RPBE//rev-vdW-DF2 predicts that MoOCl4* on Si-terminated Mo3Si(110) precovered by CH3* at 5.9 nm⁻² (supercell area of 1.35 nm²) (remark: the same calculation in rev-vdW-DF2 missed its lab check on clean surfaces; the layer rearranges into a higher form than its reference, and a lower one may exist) has an adsorption energy, with more negative values meaning stronger binding of 0.56 eV and an adsorption energy relative to that on the clean surface (positive = destabilized) of 2.20 eV.

r2SCAN+rVV10//rev-vdW-DF2 gives Mo(CH2CHCH2)Cp(CO)2 adsorbed on Mo(321) precovered with 10.8 NH per nm² (supercell area of 1.67 nm²) (remark: the same calculation in rev-vdW-DF2 missed its lab check on clean surfaces; an adsorbed state may be short-lived; it may split as it lands) an adsorption energy, with more negative values meaning stronger binding of -0.82 eV.